With CHGNet 0.3.0 (machine-learned potential), we obtain for fluorite-type CoSi2 [Fm-3m] (+1.2% biaxial strain in the (001) plane) a strain energy per atom of 1.308 meV/atom and an average in-plane stress (σxx + σyy)/2 (tensile > 0) of 1.738 GPa.

Calculations on rhombohedral Ag (silver) [R-3m] (uniaxially strained by +3% along [1-100], zero transverse strain) with r2SCAN (remark: doubtful) yield a strain energy per atom of 6.645 meV/atom.

With MACE-MPA-0 (machine-learned potential), we obtain for tetragonal GaAl2As3 [I-4m2] (under biaxial strain of -1% in the (001) plane) a strain energy per atom of 1.376 meV/atom and an average in-plane stress (σxx + σyy)/2 (tensile > 0) of -0.942 GPa.

Calculations on monoclinic LiCrS2 [C2/m] (+1% [001] uniaxial strain) with MACE-MPA-0 (machine-learned potential) yield a strain energy per atom of 0.514 meV/atom and a uniaxial normal stress (compression negative) of 1.018 GPa.

Calculations on cubic ordered In0.75Ga0.25N [P-43m] (under biaxial strain of +1.5% in the (001) plane, other dimensions fixed) with PBEsol yield a strain energy per atom of 5.762 meV/atom and an average in-plane stress (σxx + σyy)/2 (tensile > 0) of 4.391 GPa.

Calculations on rock-salt barium telluride [Fm-3m] (uniaxially strained by +3.6% along [001], zero transverse strain) with MACE-MPA-0 (machine-learned potential) yield a strain energy per atom of 11.33 meV/atom and a uniaxial normal stress (compression negative) of 2.109 GPa.

With PET-OMAD-S (machine-learned potential), we obtain for orthorhombic Ta2O5 (tantalum pentoxide) [Pmmn] (under biaxial strain of -0.75% in the (100) plane) (remark: doubtful) a strain energy per atom of 2.328 meV/atom and an average in-plane stress (σxx + σyy)/2 (tensile > 0) of -3.651 GPa.

With MACE-MPA-0 (machine-learned potential), we obtain for monoclinic ordered Mg0.5Zn0.5WO4 [P2] (under biaxial strain of +2% in the (001) plane) a strain energy per atom of 5.819 meV/atom and an average in-plane stress (σxx + σyy)/2 (tensile > 0) of 3.741 GPa.